Calculated properties

An ordered monolayer of the phosphonic acid C6H7O3P (R-PO(OH)2 → RPO3* + H2, R = phenyl) on pristine Cu(111) (5.21 molecules/nm², 2 per cell) was studied in BEEF-vdW on rev-vdW-DF2 geometries (remark: not checked against measurements; includes a rearrangement of the surface; without spin, though the layer may be magnetic), where its energy of reaction per attached molecule starting from the unfunctionalised substrate and the gas (negative if downhill) equals 0.55 eV.

one sodium atom on free-standing monolayer 1H-MoTe2 with oxygen in place of one tellurium of the upper face (adsorption from the upper side, 63 sheet atoms per supercell) was studied in HSE06+rVV10 on r2SCAN+rVV10 geometries, where its HOMO level, with the atom-side vacuum level as zero equals -4.45 eV and its LUMO level, with the atom-side vacuum level as zero equals -3.48 eV.

Within r2SCAN+rVV10, tricarbonyl(1,3-cyclohexadiene)ruthenium adsorbed on Ru(0001), with a full layer of H in fcc hollows (molecularly adsorbed at 0.99 per nm²) is found to have a shortest adsorbate-surface H(ads)···Ru(surf) contact (non-bonded) of 3.01 Å.

The etch step CH3Cl(g) → CH3 (on 1 O) + Cl (on 1 Ti) (CH3Cl breaking its C-Cl bond) on pristine anatase TiO2(001) (A = 1.28 nm² per surface cell) was studied in transition-state theory on ωB97M-V//r2SCAN+rVV10 (remark: not checked against measurements), where its log10 r (r in s⁻¹ per free site) from the gas phase at 1 Torr, 25 °C equals -6.0, its log10 r (r in s⁻¹ per free site) from the gas phase at 1 Torr, 250 °C equals -2.8, its log10 r (r in s⁻¹ per free site) from the gas phase at 1 Torr, 600 °C equals -0.8, its common logarithm of the elementary-step rate constant in s⁻¹ at 25 °C, referenced to the adsorbed state equals -4.4, its common logarithm of the elementary-step rate constant in s⁻¹ at 250 °C, referenced to the adsorbed state equals 2.7 and its common logarithm of the elementary-step rate constant in s⁻¹ at 600 °C, referenced to the adsorbed state equals 6.5.

Zr incorporated on the Al sublattice in α-alumina in R-3c was studied in HSE06 (remark: this method missed its lab check), where its highest stable charge state equals 1 e.

Within r2SCAN, an O atom (bonded to 2 In, 1 Ga and 1 Zn; 3.25 Å from the defect) at interstitial H (charge +1; as a hydroxyl; nearest metals Ga at 2.5 Å, Zn at 2.5 Å, Zn at 2.7 Å, Ga at 2.7 Å and Ga at 2.8 Å) in amorphous InGaZnO4 (remark: not checked against measurements; a learned potential made the glass; includes a lasting rearrangement of the glass; without the cell's charged background, about 0.2 eV higher per unit of positive charge; with the core hole its sign may differ) is found to have an initial-state ΔBE(O 1s) vs. the O mean in the defect-free film of 0.18 eV and an initial-state ΔBE(O 1s) vs. the same atom without the defect of -0.19 eV.

Within HSE06, a pair made of F incorporated on the N sublattice and Al incorporated on the Ga sublattice in wurtzite gallium nitride (energetically preferred configuration in each charge state) (remark: not checked against measurements) is found to have a hydrostatic strain-induced shift in formation energy for charge state q = +2 at ΔV/V = -1.5%, with E_F at the valence band maximum of 100 meV, a hydrostatic strain-induced shift in formation energy for charge state q = +2 at ΔV/V = +1.5%, with E_F at the valence band maximum of -102 meV, a change in defect formation energy at -2% biaxial strain in the (001) plane for charge state +2, with the Fermi level at the VBM of 327 meV, a change in defect formation energy at +2% biaxial strain in the (001) plane for charge state +2, with the Fermi level at the VBM of -93 meV, a strain-induced shift in formation energy for the lowest-energy defect orientation, uniaxial stress along [100], -1% strain, q = +2, E_F = E_VBM of 129 meV and a strain-induced shift in formation energy for the lowest-energy defect orientation, uniaxial stress along [100], +1% strain, q = +2, E_F = E_VBM of 9 meV.

wurtzite AlN ((0001) film at -3% biaxial strain, lowest unconstrained path found for polarization reversal in 48 formula units) was studied in LDA (remark: not checked against measurements), where its polarisation switching barrier equals 113.0 meV per formula unit.

Within PBE0-D3(BJ)//ωB97X-D3(BJ), gaseous ZnEt2(thf) (name: diethyl(tetrahydrofuran)zinc) (remark: not checked against measurements) is found to have a vertical ionization potential of 7.76 eV and an AIE of 6.97 eV.

Mg2Cu in Fddd ((101)-oriented top face, current direction [010], single-crystalline, specularity p = 0, setting with a < b < c) was studied in r2SCAN + a Boltzmann size-effect model (remark: not checked against measurements; its bulk resistivity comes from a calculation that missed its lab check), where its electrical resistivity at T = 295 K for a square cross-section interconnect line with 5 nm width equals 37.5 μΩ-cm, its electrical resistivity at T = 295 K for a square cross-section interconnect line with 10 nm width equals 22.0 μΩ-cm and its electrical resistivity at T = 295 K for a square cross-section interconnect line with 20 nm width equals 14.1 μΩ-cm.

the aqueous cleavage of the Zn-O bond of Zn(OH)(H2O)2-OZn(OH)(H2O)2 (a cluster model of an oxide of In, Ga, Zn or Sn, such as IGZO or ITO) by HF2⁻ with NH4⁺ (3 further explicit waters, etchant at 1 mol/L, its parts already together, a path on which the metal first binds the new group) was studied in B3LYP-D4/C-PCM (remark: this method missed its lab check; the metal has fewer neighbors than in many solids, so may react far more easily than its film; the metal may hold too few waters; ωB97M-V's barriers on metals are below measured ones; forms with a further bridge, which can be much lower, were left out), where its Gibbs free energy at 25 °C of the upper point relative to the lower point (points taken from the ωB97M-V barrier) equals 44.2 kJ/mol.

the reaction P(NH2)2(g) + e⁻ → P(NH2)(g) + NH2⁺(g) + 2e⁻ was studied in r2SCAN-D4//ωB97X-D3(BJ) (remark: not checked against measurements; a ground state's spin is unsure), where its thermochemical onset at 0 K equals 14.24 eV.

Within r2SCAN, P42/nmc-phase ZrO2 whose cation sites are 6.25% Lu and whose O sites are 1.56% vacant, the vacancies compensating the dopant (fully relaxed Zr30Lu2O63 supercell, one special quasi-random structure) (remark: not checked against measurements) is found to have a shortest axis of the pseudocubic unit cell of 5.103 Å, an intermediate pseudo-cubic cell parameter of 5.107 Å and a largest pseudocubic lattice parameter of 5.202 Å.

Si incorporated on the Hf sublattice in monoclinic hafnium oxide (charge 0, C1 symmetry, local vibrational mode: the highest of 2, mainly a stretch of O-Si) was studied in RPBE at r2SCAN's lattice (remark: its lab check passed, but had no case like this), where its wave number within the harmonic approximation equals 913 cm-1.

La2Zn5Sn in Cmcm (r²SCAN geometry, a < c < b setting) was studied in PBEsol, where its ρ₀λ product along a (constant mean free path approximation) equals 20.0 ×10⁻¹⁶ Ω m², its (ρ₀λ)_b, constant mean free path equals 37.3 ×10⁻¹⁶ Ω m², its ρλ along the c axis at constant λ equals 27.8 ×10⁻¹⁶ Ω m² and its product of bulk resistivity and electron mean free path ρ_0λ (constant λ, conductivity averaged over directions) equals 26.6 ×10⁻¹⁶ Ω m².

Within PBEsol ΔSCF on r2SCAN geometries, the O interstitial in beta-silicon nitride (charge 0, atom: N with 1 O at 1.52 Å and 3 Si at 1.78 to 1.87 Å, 1.5 Å from the defect) (remark: such values missed their lab check) is found to have a ΔE_B(N 1s) relative to the same site in the perfect lattice of 2.27 eV and a N 1s XPS chemical shift vs. the mean of all nitrogen sites in the defect-free crystal of 2.37 eV.